[r²SCAN] monoclinic BLa₂Pt₄ in P2₁/m, No. 11: interband contribution to ε_2 at 0.5 eV = 58, interband contribution to ε_2 at 0.75 eV = 46, interband contribution to ε_2 at 1 eV = 31, interband contribution to ε_2 at 1.25 eV = 25, interband contribution to ε_2 at 1.5 eV = 22, interband contribution to ε_2 at 2 eV = 15
[r²SCAN] Ca4Al2Sn5 in P2/m: interband contribution to ε_2 at 3 eV = 11, interband contribution to ε_2 at 5 eV = 5.9
[r²SCAN] tetragonal Ir₄Sc₃Ti in P4/mmm, No. 123: interband contribution to ε_2 at 0.5 eV = 42, interband contribution to ε_2 at 0.75 eV = 34, interband contribution to ε_2 at 1 eV = 31, interband contribution to ε_2 at 1.25 eV = 34, interband contribution to ε_2 at 1.5 eV = 31, interband contribution to ε_2 at 2 eV = 17
[r²SCAN+rVV10] trigonal BiCu₃ in P3̄m1, No. 164: interband contribution to ε_2 at 3 eV = 8.2, interband contribution to ε_2 at 5 eV = 6.7
[r²SCAN] orthorhombic Au₂Ge₄La₃Zn₂ in Immm, No. 71: interband contribution to ε_2 at 3 eV = 16, interband contribution to ε_2 at 5 eV = 8.6
[r²SCAN] hexagonal CuMg₃Sn₂Y₃ in P6̄2m, No. 189: interband contribution to ε_2 at 0.5 eV = 24, interband contribution to ε_2 at 0.75 eV = 31, interband contribution to ε_2 at 1 eV = 27, interband contribution to ε_2 at 1.25 eV = 28, interband contribution to ε_2 at 1.5 eV = 25, interband contribution to ε_2 at 2 eV = 23
[r²SCAN] orthorhombic Nb₅Ta₆Ti in Immm, No. 71: interband contribution to ε_2 at 0.5 eV = 125, interband contribution to ε_2 at 0.75 eV = 33, interband contribution to ε_2 at 1 eV = 17, interband contribution to ε_2 at 1.25 eV = 14, interband contribution to ε_2 at 1.5 eV = 11, interband contribution to ε_2 at 2 eV = 10
[r²SCAN] orthorhombic P₄Rh₄Zr₃ in Immm, No. 71: interband contribution to ε_2 at 3 eV = 17, interband contribution to ε_2 at 5 eV = 10
[r²SCAN] rhombohedral CHf₆Sn in R3̄, No. 148: interband contribution to ε_2 at 3 eV = 16, interband contribution to ε_2 at 5 eV = 8.3
[r²SCAN] orthorhombic AlNdPt in Pnma, No. 62: interband contribution to ε_2 at 0.5 eV = 60, interband contribution to ε_2 at 0.75 eV = 58, interband contribution to ε_2 at 1 eV = 46, interband contribution to ε_2 at 1.25 eV = 37, interband contribution to ε_2 at 1.5 eV = 25, interband contribution to ε_2 at 2 eV = 16
[r²SCAN] orthorhombic Ga₂LaNi₅ in Immm, No. 71: interband contribution to ε_2 at 0.5 eV = 57, interband contribution to ε_2 at 0.75 eV = 46, interband contribution to ε_2 at 1 eV = 43, interband contribution to ε_2 at 1.25 eV = 41, interband contribution to ε_2 at 1.5 eV = 35, interband contribution to ε_2 at 2 eV = 19
[r²SCAN] tetragonal Al₄Ca₂CoGe₂ in I4/mmm, No. 139: interband contribution to ε_2 at 0.5 eV = 17, interband contribution to ε_2 at 0.75 eV = 17, interband contribution to ε_2 at 1 eV = 15, interband contribution to ε_2 at 1.25 eV = 13, interband contribution to ε_2 at 1.5 eV = 18, interband contribution to ε_2 at 2 eV = 17